Computed values

[r2SCAN] PtEr [#62]: K_0 = 118 GPa
[PBEsol] Zr5Ga2C3 [R-3m], (0001) surface: surface energy σ = 1.92 J/m^2
[r2SCAN] La3Rh7As4 [C2/m]: G = 60 GPa, Young's modulus (Y) = 158 GPa
[r²SCAN+rVV10] Cu2BaTe2 [#62]: G = 25 GPa, Young's modulus (Y) = 66 GPa
[r2SCAN] WTbB4 [#55], neutral terbium monovacancy (remark: 4f moments left out): change in total cell magnetization due to one vacancy = 0.00 μB
[r2SCAN] AlIrMg2 [#216], (111) surface, same facet, different termination: surface energy σ = 1.14 J/m^2
[HSE06] HgCuAgSiSe4 [#82]: calculated direct gap E_g^dir = 0.85 eV, bandgap calculated with spin–orbit coupling (SOC) = 0.78 eV
[HSE06] VMgO2 [#166]: formation energy from the elements = -2.65 eV/atom